Calculated properties

Compound & System & Method & Remark & Result \\
\hline
single N atom inserted into amorphous Ir$_{45}$Ta$_{55}$ & in one cell, at the most stable site, with nearby atoms Ta 2.16, Ta 2.16, Ta 2.18, Ta 2.20, Ta 2.21, Ta 2.22 Å away, without zero-point energy & RPBE on rescaled r2SCAN geometries & not checked against measurements; a learned potential made the glass & absorption energy per atom at the most stable site relative to N$_2$ gas -2.31 eV \\
gaseous pyrazine & - & binary-encounter-Bethe (BEB) theory on G0W0 levels//ωB97X-D3(BJ) & not checked against measurements & E(σ$_{max}$) for electron-impact ionization 78 eV \\